First-principles data

## FeNi2Zn in Cmmm
DFT (r2SCAN) results
mean Bader basin volume (Fe): 11.0 Å³
mean Bader basin volume (Ni): 12.1 Å³
mean Bader basin volume (Zn): 11.0 Å³

## RaCdF₄ in Cmc2₁
DFT (r2SCAN) results
mean Bader basin volume (Ra): 28.4 Å³
mean Bader basin volume (Cd): 14.6 Å³
mean Bader basin volume (F): 16.0 Å³

## Nb₂MnGa₃ in R3̄m
DFT (r2SCAN) results
mean Bader basin volume (Nb): 16.6 Å³
mean Bader basin volume (Mn): 12.8 Å³
mean Bader basin volume (Ga): 15.1 Å³

## YRhPdSi₂ in I4̄m2
DFT (r2SCAN) results
mean Bader basin volume (Y): 14.8 Å³
mean Bader basin volume (Rh): 19.1 Å³
mean Bader basin volume (Pd): 18.4 Å³
mean Bader basin volume (Si): 15.2 Å³

## AgCuZnSiTe₄ in I4̄
r2SCAN+rVV10 results
mean Bader basin volume (Ag): 24.1 Å³
mean Bader basin volume (Cu): 16.8 Å³
mean Bader basin volume (Zn): 17.5 Å³
mean Bader basin volume (Si): 17.2 Å³
mean Bader basin volume (Te): 36.6 Å³

## K2AgLaBr6 in P21/c
r2SCAN+rVV10 results
mean Bader basin volume (K): 21.8 Å³
mean Bader basin volume (Ag): 20.2 Å³
mean Bader basin volume (La): 21.5 Å³
mean Bader basin volume (Br): 40.3 Å³

## W₃Al₄Ge₂ in C2
DFT (r2SCAN) results
mean Bader basin volume (W): 23.7 Å³
mean Bader basin volume (Al): 7.2 Å³
mean Bader basin volume (Ge): 17.4 Å³

## NaC2O2 in P21/c
DFT (r2SCAN) results
mean Bader basin volume (Na): 8.8 Å³
mean Bader basin volume (C): 7.2 Å³
mean Bader basin volume (O): 18.7 Å³

## CrMnRu4Ga2 in P4/mmm
DFT (r2SCAN) results
mean Bader basin volume (Cr): 9.5 Å³
mean Bader basin volume (Mn): 9.8 Å³
mean Bader basin volume (Ru): 16.2 Å³
mean Bader basin volume (Ga): 11.0 Å³

## ZrTeS in Pm
r2SCAN+rVV10 results
mean Bader basin volume (Zr): 13.9 Å³
mean Bader basin volume (Te): 35.5 Å³
mean Bader basin volume (S): 26.0 Å³

## Fr₂K₃H₅ in C2/m
r2SCAN+rVV10 results
mean Bader basin volume (Fr): 46.8 Å³
mean Bader basin volume (K): 24.1 Å³
mean Bader basin volume (H): 20.0 Å³

## CaYCu₄ in Imm2
DFT (r2SCAN) results
mean Bader basin volume (Ca): 13.4 Å³
mean Bader basin volume (Y): 16.4 Å³
mean Bader basin volume (Cu): 19.4 Å³

## Gd3ScO6 in R-3
DFT (r2SCAN) results
mean Bader basin volume (Gd): 15.2 Å³
mean Bader basin volume (Sc): 8.5 Å³
mean Bader basin volume (O): 15.4 Å³

## Ba₂ThO₄ in Pbam
DFT (r2SCAN) results
mean Bader basin volume (Ba): 24.6 Å³
mean Bader basin volume (Th): 19.0 Å³
mean Bader basin volume (O): 16.8 Å³

## Zr2W4Zn3C3 in C2/c
DFT (r2SCAN) results
mean Bader basin volume (Zr): 14.3 Å³
mean Bader basin volume (W): 15.1 Å³
mean Bader basin volume (Zn): 15.9 Å³
mean Bader basin volume (C): 10.1 Å³

## Cs₂CuF₈ in C2/m
DFT (r2SCAN) results
mean Bader basin volume (Cs): 37.2 Å³
mean Bader basin volume (Cu): 6.3 Å³
mean Bader basin volume (F): 15.1 Å³

## orthorhombic CsPbCl3 in Pnma
r2SCAN+rVV10 results
mean Bader basin volume (Cs): 39.8 Å³
mean Bader basin volume (Pb): 23.5 Å³
mean Bader basin volume (Cl): 35.8 Å³

## KNa2ZnF6 in P21/c
DFT (r2SCAN) results
mean Bader basin volume (K): 19.4 Å³
mean Bader basin volume (Na): 8.5 Å³
mean Bader basin volume (Zn): 7.4 Å³
mean Bader basin volume (F): 15.6 Å³

## NbNiSe3 in P21/m
r2SCAN+rVV10 results
mean Bader basin volume (Ni): 12.9 Å³
mean Bader basin volume (Nb): 13.4 Å³
mean Bader basin volume (Se): 27.0 Å³

## CrPO₄ in Pnma
r2SCAN+U results
mean Bader basin volume (Cr): 8.0 Å³
mean Bader basin volume (P): 2.8 Å³
mean Bader basin volume (O): 13.1 Å³

## Sr₄YIn₅ in P4/mmm
DFT (r2SCAN) results
mean Bader basin volume (Sr): 21.7 Å³
mean Bader basin volume (Y): 19.2 Å³
mean Bader basin volume (In): 42.5 Å³

## Zr₄Rh₅Ir in C2/m
DFT (r2SCAN) results
mean Bader basin volume (Zr): 12.6 Å³
mean Bader basin volume (Rh): 19.1 Å³
mean Bader basin volume (Ir): 21.6 Å³

## Ba₂MnS₄ in I4/mmm
r2SCAN+rVV10 results
mean Bader basin volume (Ba): 26.0 Å³
mean Bader basin volume (Mn): 9.3 Å³
mean Bader basin volume (S): 27.7 Å³

## NbPd6Sn in P4/mmm
DFT (r2SCAN) results
mean Bader basin volume (Nb): 12.7 Å³
mean Bader basin volume (Pd): 16.1 Å³
mean Bader basin volume (Sn): 16.2 Å³